Simulation summary

the gas-phase protolysis GeCl3F + HF → GeCl2F2 + HCl by ωB97X-D3(BJ) => length of the reacting Ge–Cl bond in the first reactant 2.10 Å, Mayer bond order of the first reactant's reacting germanium–chlorine bond 1.13, net charge on the Ge atom in reactant 1 by Hirshfeld partitioning 0.49 e, H–F interatomic distance for the bond undergoing reaction in the second reactant 0.93 Å, second-reactant Mayer bond order for the H–F bond that undergoes reaction 0.97
the product complex of the gas-phase ligand exchange WO2Cl2 + GeH4 → WH(O)2Cl + GeH3Cl, singlet by ωB97X-D3(BJ) => germanium–chlorine distance for the bond that the reaction forms 2.20 Å, Mayer bond order for the germanium–chlorine bond established in the course of the reaction 0.84
first-order saddle point on the gas-phase ligand-exchange pathway from TaCl5 + GeH4 to TaHCl4 + GeH3Cl, singlet path by ωB97X-D3(BJ) => Ge-Cl distance (forming bond) 2.46 Å, Mayer bond order of the forming Ge-Cl bond 0.50